Calculated properties

Task: estimate the optB88-vdW result for the (110) facet of SrPdTe [No. 109] (film 14.1 angstroms in thickness).
Answer: VBM depth below vacuum 3.9 eV

Q: What does r2SCAN meta-GGA give for the (100) facet of Ba2YO3F [No. 129] (film 10.8 angstroms in thickness)?
A: The VBM depth below vacuum is 3.7 eV.

Task: estimate the r2SCAN+D3(BJ) result for a sheet of InGa3Se3S [Pm] (2 layers) (remark: doubtful).
Answer: VBM depth below vacuum 5.9 eV

Q: What does GAM give for the (100) facet of Sr4PbS5 [No. 139] (film 4.2 angstroms in thickness)?
A: The VBM depth below vacuum is 4.6 eV.